Ru4Mn3 [R3], at 10 GPa by r2SCAN meta-GGA (remark: doubtful) → average DOS within approximately ±0.2 eV of the Fermi level 0.961 states/eV per atom, DOS spin polarization near E<sub>F</sub> 17.82 %, largest on-site spin moment 2.912 μ_B